Compound & Space group & Functional & Theoretical band gap [eV] \\
\hline
Ga$_3$CuAs$_2$Se$_2$ & P$\bar{4}$m2, no. 115 & HSE06 & 0.97 \\